Simulation summary

[r²SCAN] amorphous Ga2O3, Ga atom (neighbours O at 1.83, 1.85 and 1.93 Å; nearest metal Ga at 3.07 Å; 1.91 Å from the defect) with the most spin in its sphere at an O vacancy (charge +1; the missing O was bonded to 3 Ga; nearest metals Ga at 1.9 Å, Ga at 2.3 Å, Ga at 2.5 Å, Ga at 2.7 Å and Ga at 2.9 Å) (remark: not checked against measurements; a learned potential made the glass; the structure isn't a minimum in HSE06; this method's Ga and In couplings were 30 to 70% too small in two measured radicals; the isotropic part lacks core polarization; this form is never the stable one in HSE06): Ga-69 isotropic HFCC = 2864 MHz, ⁶⁹Ga principal HFCC (smallest in magnitude) = 2796 MHz, ⁶⁹Ga hyperfine coupling A_yy (intermediate-magnitude principal value) = 2797 MHz, principal ⁶⁹Ga hyperfine coupling constant of largest magnitude = 3000 MHz
[LAK on r2SCAN geometries] amorphous-phase InGaZnO4, Ga atom (neighbours O at 1.82, 1.85, 1.86 and 1.88 Å; nearest metal Ga at 2.85 Å; 4.36 Å from the defect) at an O vacancy (charge +1; the missing O was bonded to 1 In, 1 Ga and 1 Zn; nearest metals Ga at 1.8 Å, In at 2.1 Å, Zn at 2.7 Å, Zn at 3.0 Å and Ga at 3.4 Å) (remark: not checked against measurements; a learned potential made the glass; the isotropic part lacks core polarization; this form is never the stable one in HSE06): Ga-69 isotropic HFCC = 79.2 MHz, ⁶⁹Ga principal HFCC (smallest in magnitude) = 74.9 MHz, ⁶⁹Ga hyperfine coupling A_yy (intermediate-magnitude principal value) = 75.7 MHz, principal ⁶⁹Ga hyperfine coupling constant of largest magnitude = 87.0 MHz
[r²SCAN] amorphous In-Ga oxide (In:Ga = 1:5), Ga atom (neighbours O at 1.86, 1.92 and 1.94 Å; nearest metal Ga at 3.09 Å; 1.55 Å from the defect) with the most spin in its sphere at an O vacancy (charge +1; the missing O was bonded to 1 In and 2 Ga; nearest metals Ga at 1.5 Å, Ga at 2.5 Å, In at 2.6 Å, In at 3.4 Å and Ga at 3.6 Å) (remark: not checked against measurements; a learned potential made the glass; this method's Ga and In couplings were 30 to 70% too small in two measured radicals; the isotropic part lacks core polarization; this form is never the stable one in HSE06): Ga-69 isotropic HFCC = 3285 MHz, ⁶⁹Ga principal HFCC (smallest in magnitude) = 3214 MHz, ⁶⁹Ga hyperfine coupling A_yy (intermediate-magnitude principal value) = 3214 MHz, principal ⁶⁹Ga hyperfine coupling constant of largest magnitude = 3426 MHz